Simulation summary

We ran hybrid DFT (HSE06) on CdAg2Cs2As2 (C2/m) and found that its calculated minimum direct band gap is 2.24 eV. We ran DFT (r2SCAN) on ZnFe3N4 (P-43m) and found that its maximum local moment m_max is 3.09 μB, its magnetisation μ_0M is 0.00 T, its magnitude of the spin polarisation of the Fermi-level density of states is 0.00 % and its E(lowest non-FM order) − E(FM) is -330 meV per magnetic atom.